DFT results

Calculations on the reaction Ru(EtCp)(NC4H4) → C11H12NRu* + H* (by C-H scission, with the H going to the surface's N; Ru(EtCp)(NC4H4) = (ethylcyclopentadienyl)(pyrrolyl)ruthenium) on clean TiN(100) (1.16 nm² cell, gas at 10 Pa) with transition-state theory on r2SCAN+rVV10 (remark: this method missed its lab check on sticking probabilities; a lower, reacted state exists; crowded by its periodic images; the product can fall back, so it assumes a further step that takes 1 s; with estimated vibrations) yield a log10 of the net turnover frequency in s⁻¹ at 150 °C, neglecting competing reactions of -7.7, a log10 of the net turnover frequency in s⁻¹ at 250 °C, neglecting competing reactions of -6.3, a log10 of the net turnover frequency in s⁻¹ at 350 °C, neglecting competing reactions of -6.8 and a log10 of the net turnover frequency in s⁻¹ at 450 °C, neglecting competing reactions of -7.7.
With transition-state theory on HSE06-D3(BJ)//r2SCAN+rVV10, we obtain for the reaction O-H* + HfCl4 → O-HfCl3* + HCl at a full inhibitor layer of phenylphosphonic acid (bound by PhPO3H2 + OH* → PC6H5O3* + H* + H2O; 3.3 per nm²) on amorphous HfO2 with 6.7 OH per nm² (1.19 nm² cell, gas at 10 Pa) (remark: not checked against measurements; an unconfirmed saddle; one patch of a glass that a learned potential made; with estimated vibrations) a log10 of the net turnover frequency in s⁻¹ at 150 °C, neglecting competing reactions of 0.2, a log10 of the net turnover frequency in s⁻¹ at 250 °C, neglecting competing reactions of 0.0 and a log10 of the net turnover frequency in s⁻¹ at 350 °C, neglecting competing reactions of -0.3.
With transition-state theory on optB88-vdW//r2SCAN+rVV10, we obtain for the reaction Mo(CO)6 → Mo(CO)5* + CO at a full inhibitor layer of trimethoxy(phenyl)silane (bound by SiPh(OMe)3 + H* → SiC8H11O2* + CH4O; 1.8 per nm²) on amorphous Al₂O₃ surface with an OH density of 7.2 nm⁻² (1.11 nm² cell, gas at 10 Pa) (remark: not checked against measurements; one patch of a glass that a learned potential made; the slab has a lower form; with estimated vibrations) a log10 of the net turnover frequency in s⁻¹ at 150 °C, neglecting competing reactions of -13.3, a log10 of the net turnover frequency in s⁻¹ at 250 °C, neglecting competing reactions of -10.7 and a log10 of the net turnover frequency in s⁻¹ at 350 °C, neglecting competing reactions of -8.9.
Calculations on the reaction Ru(acac)2(CO)2 → Ru(acac)(CO)2* + acac* (Ru(acac)2(CO)2 = bis(acetylacetonato)dicarbonylruthenium) at a full inhibitor layer of aniline (bound by aniline → C6H6N* + ½ H2; 5.4 per nm²), less one molecule per cell, on clean (111) facet of Cu (1.48 nm² cell, gas at 10 Pa) with transition-state theory on optB88-vdW//r2SCAN+rVV10 (remark: not checked against measurements; a higher saddle may lie on the way; a product has no bond to the surface, and might desorb; a surface atom is drawn up, over an unknown barrier; an unconfirmed saddle; the inhibitors move aside, over an unknown barrier; the product can fall back, so it assumes a further step that takes 1 s; with estimated vibrations) yield a log10 of the net turnover frequency in s⁻¹ at 150 °C, neglecting competing reactions of -26.2, a log10 of the net turnover frequency in s⁻¹ at 250 °C, neglecting competing reactions of -23.9 and a log10 of the net turnover frequency in s⁻¹ at 350 °C, neglecting competing reactions of -22.3.
Calculations on the reaction Mo(NtBu)2(NMe2)2 → Mo(NtBu)2(NMe2)* + NMe2* (Mo(NtBu)2(NMe2)2 = bis(tert-butylimido)bis(dimethylamido)molybdenum) on model ruthenium native oxide, disordered RuO₂ on Ru(0001), OH density 3.8 per nm² (1.57 nm² cell, gas at 10 Pa) with transition-state theory on r2SCAN+rVV10 (remark: this method missed its lab check on sticking probabilities; a structure isn't fully relaxed; includes a change of the surface's moments; one patch of a glass that a learned potential made; the product can fall back, so it assumes a further step that takes 1 s; with estimated vibrations) yield a log10 of the net turnover frequency in s⁻¹ at 150 °C, neglecting competing reactions of -8.6, a log10 of the net turnover frequency in s⁻¹ at 250 °C, neglecting competing reactions of -4.6, a log10 of the net turnover frequency in s⁻¹ at 350 °C, neglecting competing reactions of -3.0 and a log10 of the net turnover frequency in s⁻¹ at 450 °C, neglecting competing reactions of -2.6.
With transition-state theory on rev-vdW-DF2//r2SCAN+rVV10, we obtain for the reaction Hf(NMe2)4 → Hf(NMe2)3* + NMe2* (Hf(NMe2)4 = tetrakis(dimethylamido)hafnium) at a full inhibitor layer of diethyl disulfide (bound by Et2S2 → 2 C2H5S*; 2.5 per nm²) on bare Ru(0001) (1.57 nm² cell, gas at 10 Pa) (remark: not checked against measurements; the inhibitors move aside, over an unknown barrier; the product can fall back, so it assumes a further step that takes 1 s; with estimated vibrations) a log10 of the net turnover frequency in s⁻¹ at 150 °C, neglecting competing reactions of -36.0, a log10 of the net turnover frequency in s⁻¹ at 250 °C, neglecting competing reactions of -32.9 and a log10 of the net turnover frequency in s⁻¹ at 350 °C, neglecting competing reactions of -30.8.
With transition-state theory on r2SCAN+rVV10, we obtain for the reaction HfCl4 → HfCl3* + Cl* at a full inhibitor layer of aniline (bound by aniline → C6H6N* + ½ H2; 3.5 per nm²) on W(110) + (2×1)-O(3-fold hollow) at θ = 1/2 (1.70 nm² cell, gas at 10 Pa) (remark: not checked against measurements; the product can fall back, so it assumes a further step that takes 1 s; the top may be a constrained point on the way into the layer; with estimated vibrations) a log10 of the net turnover frequency in s⁻¹ at 150 °C, neglecting competing reactions of -19.7, a log10 of the net turnover frequency in s⁻¹ at 250 °C, neglecting competing reactions of -18.5 and a log10 of the net turnover frequency in s⁻¹ at 350 °C, neglecting competing reactions of -17.7.
Calculations on the reaction Ru(tmm)(CO)3 → Ru(tmm)(CO)2* + CO* (Ru(tmm)(CO)3 = tricarbonyl(trimethylenemethane)ruthenium) at a full inhibitor layer of trimethoxy(propyl)silane (bound by Si(nPr)(OMe)3 → SiC5H13O2* + CH2O* + ½ H2; 2.0 per nm²) on bare Mo(110) (1.54 nm² cell, gas at 10 Pa) with transition-state theory on r2SCAN+rVV10 (remark: not checked against measurements; from a constrained structure, not a true saddle; the inhibitors move aside, over an unknown barrier; the product can fall back, so it assumes a further step that takes 1 s; the top may be a constrained point on the way into the layer; with estimated vibrations) yield a log10 of the net turnover frequency in s⁻¹ at 150 °C, neglecting competing reactions of -5.8 and a log10 of the net turnover frequency in s⁻¹ at 250 °C, neglecting competing reactions of -5.2.
Calculations on the reaction Mo(cht)(CO)3 → C10H7MoO3* + H* (by C-H scission; Mo(cht)(CO)3 = tricarbonyl(cycloheptatriene)molybdenum) on clean (0001) facet of Co (0.84 nm² cell, gas at 10 Pa) with transition-state theory on rev-vdW-DF2//r2SCAN+rVV10 (remark: this method missed its lab check on sticking probabilities; a higher saddle may lie on the way; a lower path may exist; assumes that the H is carried off; crowded by its periodic images; other bonds change too; with estimated vibrations) yield a log10 of the net turnover frequency in s⁻¹ at 150 °C, neglecting competing reactions of 2.1, a log10 of the net turnover frequency in s⁻¹ at 250 °C, neglecting competing reactions of 3.9, a log10 of the net turnover frequency in s⁻¹ at 350 °C, neglecting competing reactions of 4.1 and a log10 of the net turnover frequency in s⁻¹ at 450 °C, neglecting competing reactions of 4.1.
With transition-state theory on r2SCAN+rVV10, we obtain for the reaction Ru(EtCp)* + H2 → RuH* + EtCpH on amorphous MoO3 with 4.1 OH per nm² (a model of molybdenum's native oxide), carrying the product of O-H* + Ru(EtCp)(dmpd) → O-Ru(EtCp)* + Hdmpd (1.46 nm² cell, gas at 10 Pa) (remark: not checked against measurements; from a constrained structure, not a true saddle; one patch of a glass that a learned potential made; the precursor's own reaction is doubtful; with estimated vibrations) a log10 of the net turnover frequency in s⁻¹ at 150 °C, neglecting competing reactions of -21.4, a log10 of the net turnover frequency in s⁻¹ at 250 °C, neglecting competing reactions of -15.9, a log10 of the net turnover frequency in s⁻¹ at 350 °C, neglecting competing reactions of -12.1 and a log10 of the net turnover frequency in s⁻¹ at 450 °C, neglecting competing reactions of -9.4.
With transition-state theory on ωB97M-V//r2SCAN+rVV10, we obtain for the reaction Ru(tmm)(CO)3 → Ru(tmm)(CO)2* + CO (Ru(tmm)(CO)3 = tricarbonyl(trimethylenemethane)ruthenium) at a full inhibitor layer of (dimethylamino)dimethyl(3,3,3-trifluoropropyl)silane (bound by SiMe2(C2H4CF3)(NMe2) + H* → SiC5H10F3* + C2H7N; 2.1 per nm²), less one molecule per cell, on amorphous SiO₂ surface with an OH density of 4.1 nm⁻² (1.45 nm² cell, gas at 10 Pa) (remark: not checked against measurements; one patch of a glass that a learned potential made; the slab has a lower form; with estimated vibrations) a log10 of the net turnover frequency in s⁻¹ at 150 °C, neglecting competing reactions of -13.0, a log10 of the net turnover frequency in s⁻¹ at 250 °C, neglecting competing reactions of -10.9 and a log10 of the net turnover frequency in s⁻¹ at 350 °C, neglecting competing reactions of -9.4.
With transition-state theory on r2SCAN+rVV10, we obtain for the reaction Ru(EtCp)2 → Ru(EtCp)* + EtCp* (opening one of the surface's Si-N bonds; Ru(EtCp)2 = bis(ethylcyclopentadienyl)ruthenium) on amorphous Si3N4 with 4.3 F and 4.3 NH per nm² (1.16 nm² cell, gas at 10 Pa) (remark: this method missed its lab check on sticking probabilities; crowded by its periodic images; its edge-sharing tetrahedra may be unusually reactive; one patch of a glass that a learned potential made; the product can fall back, so it assumes a further step that takes 1 s; the slab has a lower form; with estimated vibrations) a log10 of the net turnover frequency in s⁻¹ at 150 °C, neglecting competing reactions of -35.3, a log10 of the net turnover frequency in s⁻¹ at 250 °C, neglecting competing reactions of -31.1, a log10 of the net turnover frequency in s⁻¹ at 350 °C, neglecting competing reactions of -28.3 and a log10 of the net turnover frequency in s⁻¹ at 450 °C, neglecting competing reactions of -26.3.